crystal; system; functional; remark; result
hydroxylated m-ZrO₂(1̄11) surface (4.5 bridging OH/nm²); "reaction O-H* + MoCl5 → O-MoCl4* + HCl at a full inhibitor layer of bis(dimethylamino)dimethylsilane (bound by SiMe2(NMe2)2 + H* → SiC4H12N* + C2H7N; 2.3 per nm²), less one molecule per cell,, 1.33 nm² cell"; HSE06-D3(BJ)//r2SCAN+rVV10; not checked against measurements; "TS energy relative to separated reactants -2.17 eV; surface reaction barrier starting from the adsorbed state 1.93 eV; ETS(inhibited) − ETS(uninhibited), each at its best site 0.28 eV; ΔE, separated reactants → adsorbed products -3.55 eV; energy of the separated products relative to the separated reactants -3.18 eV"
non-crystalline Si₃N₄ with 4.3 surface NH₂ and 4.3 surface NH per square nanometer; "reaction [C5H7O2]* + Ru(cymene)(chd) → [C5H7O2]Ru(cymene)* + chd (Ru(cymene)(chd) = (1,3-cyclohexadiene)(p-cymene)ruthenium) at a full inhibitor layer of acetylacetone (enol) (bound by Hacac + NH2* → C5H7O2* + NH3; 3.4 per nm²), less one molecule per cell,, 1.16 nm² cell"; optB88-vdW//r2SCAN+rVV10; "not checked against measurements; from a constrained structure, not a true saddle; its edge-sharing tetrahedra may be unusually reactive; one patch of a glass that a learned potential made; the products lie above the transition state; the slab has a lower form"; TS energy relative to separated reactants 1.38 eV
SiOCH, modeled as methylated amorphous SiO₂ with 2.8 Si-CH₃ and 1.4 OH per nm²; "reaction O-H* + Ru(tmm)(CO)3 → O-Ru(CO)3(tmm·H)* (Ru(tmm)(CO)3 = tricarbonyl(trimethylenemethane)ruthenium) at a full inhibitor layer of HCOOH (bound by HCOOH + OH* → CHO2* + H2O; 1.4 per nm²), less one molecule per cell,, 1.45 nm² cell"; HSE06-D3(BJ)//r2SCAN+rVV10; "not checked against measurements; one patch of a glass that a learned potential made; the slab may have a lower form"; "TS energy relative to separated reactants 2.15 eV; surface reaction barrier starting from the adsorbed state 2.74 eV; ETS(inhibited) − ETS(uninhibited), each at its best site 1.71 eV; ΔE, separated reactants → adsorbed products 1.15 eV"
bare (110) face of tungsten; "reaction MoCl5 → MoCl4* + Cl* at a full inhibitor layer of 2,2,6,6-tetramethyl-3,5-heptanedione (enol) (bound by Hthd → C11H19O2* + ½ H2; 1.3 per nm²), less one molecule per cell,, 1.48 nm² cell"; rev-vdW-DF2//r2SCAN+rVV10; "not checked against measurements; an unconfirmed saddle"; "TS energy relative to separated reactants -6.36 eV; ETS(inhibited) − ETS(uninhibited), each at its best site -0.22 eV"
bare (0001) face of ruthenium; "reaction HfCp(OMe)3 → Hf(C5H5)(OMe)2* + OMe* (HfCp(OMe)3 = (cyclopentadienyl)trimethoxohafnium) at a full inhibitor layer of acetic acid (bound by AcOH → C2H3O2* + ½ H2; 7.6 per nm²), 1.57 nm² cell"; r2SCAN+rVV10; "not checked against measurements; from a constrained structure, not a true saddle; the inhibitors move aside, over an unknown barrier"; "TS energy relative to separated reactants 3.55 eV; surface reaction barrier starting from the adsorbed state 4.10 eV; ETS(inhibited) − ETS(uninhibited), each at its best site 5.99 eV"
amorphous HfO2 with 6.7 OH per nm²; "reaction [C5H7O2]* + HfCp2Me2 → Me* + [C5H7O2]Hf(C5H5)2Me* (HfCp2Me2 = bis(cyclopentadienyl)dimethylhafnium) at a full inhibitor layer of acetylacetone (enol) (bound by Hacac + OH* → C5H7O2* + H2O; 3.3 per nm²), 1.19 nm² cell"; HSE06-D3(BJ)//r2SCAN+rVV10; "not checked against measurements; a higher saddle may lie on the way; an unconfirmed saddle; one patch of a glass that a learned potential made"; "TS energy relative to separated reactants 1.15 eV; surface reaction barrier starting from the adsorbed state 1.84 eV"
amorphous Al₂O₃ surface bearing 7.2 OH groups per nm²; "reaction O-H* + AlMe3 → O-AlMe2* + CH4 (AlMe3 = trimethylaluminium) at a full inhibitor layer of bis(dimethylamino)dimethylsilane (bound by SiMe2(NMe2)2 + H* → SiC4H12N* + C2H7N; 1.8 per nm²), 1.11 nm² cell"; optB88-vdW//r2SCAN+rVV10; "not checked against measurements; one patch of a glass that a learned potential made; the slab has a lower form"; "TS energy relative to separated reactants -0.60 eV; surface reaction barrier starting from the adsorbed state 1.10 eV; ETS(inhibited) − ETS(uninhibited), each at its best site 0.88 eV; ΔE, separated reactants → adsorbed products -2.66 eV; energy of the separated products relative to the separated reactants -2.38 eV"
pristine (100) surface of TiN; "reaction [C2H3O2]* + Ru(C6H6)(chd) → [C2H3O2]Ru(C6H6)* + chd (Ru(C6H6)(chd) = (benzene)(1,3-cyclohexadiene)ruthenium) at a full inhibitor layer of acetic acid (bound by AcOH → C2H3O2* + ½ H2; 5.6 per nm²), 1.78 nm² cell"; r2SCAN+rVV10; "not checked against measurements; a higher saddle may lie on the way; from a constrained structure, not a true saddle; the constraint may raise the top"; "TS energy relative to separated reactants 3.85 eV; surface reaction barrier starting from the adsorbed state 4.46 eV"